First-principles data

- trigonal BaO6TeZr (P-31c), hole carriers: HSE06 + spin-orbit coupling (PF/τ)_max (300 K) 11 ×10¹⁰ W/(m K² s), (PF/τ)_max (600 K) 12 ×10¹⁰ W/(m K² s), (PF/τ)_max (900 K) 12 ×10¹⁰ W/(m K² s)
- monoclinic Mg2O4Zr (C2/m), hole carriers: r2SCAN + spin-orbit coupling thermopower at 600 K for a doping level of 1e+18 cm⁻³ 721 μV K⁻¹, thermopower at 600 K for a doping level of 1e+19 cm⁻³ 523 μV K⁻¹, thermopower at 600 K for a doping level of 1e+20 cm⁻³ 331 μV K⁻¹, thermopower at 600 K for a doping level of 1e+21 cm⁻³ 180 μV K⁻¹
- tetragonal Al2GeN4Zn (I-42m): r2SCAN single-axis r.m.s. amplitude of vibration of N at 0 K 4.8 pm, single-axis r.m.s. amplitude of vibration of N at 300 K 6.0 pm, single-axis r.m.s. amplitude of vibration of Al at 0 K 4.2 pm, single-axis r.m.s. amplitude of vibration of Al at 300 K 5.6 pm, single-axis r.m.s. amplitude of vibration of Zn at 0 K 3.9 pm, single-axis r.m.s. amplitude of vibration of Zn at 300 K 6.5 pm
- WPt (Pmma): PBEsol + spin-orbit coupling a-axis resistivity at 300 K 19 uOhm cm, 300 K resistivity in the b direction 14 uOhm cm, electrical resistivity along the c axis at 300 K 48 uOhm cm
- Ba2Zn2O2TeSe (P3m1): r2SCAN phonon frequency ω of the mode with the highest Raman intensity 63 cm-1, area percentage of the strongest Raman peak 20, scattering efficiency per unit path length and solid angle of the strongest Raman peak 130 ×10⁻⁹ per cm per sr, total Raman scattering efficiency S 620 ×10⁻⁹ per cm per sr, average electronic dielectric constant 5.25
- K2ZnGe2O6 (C2221): r2SCAN shortest Ge–O bond length 1.73 Å, shortest Zn–O bond length 1.94 Å, shortest K–O bond length 2.69 Å
- tetragonal IrSi3Sm (I4mm), hole carriers: HSE06 thermopower at 600 K for a doping level of 1e+18 cm⁻³ 6 μV K⁻¹, thermopower at 600 K for a doping level of 1e+19 cm⁻³ 6 μV K⁻¹, thermopower at 600 K for a doping level of 1e+20 cm⁻³ 6 μV K⁻¹, thermopower at 600 K for a doping level of 1e+21 cm⁻³ 6 μV K⁻¹
- hexagonal B2CaRh3 (P6/mmm), T = 600 K: r2SCAN 50% thermal conductivity accumulation frequency 126 cm-1, 90% thermal conductivity accumulation frequency 217 cm-1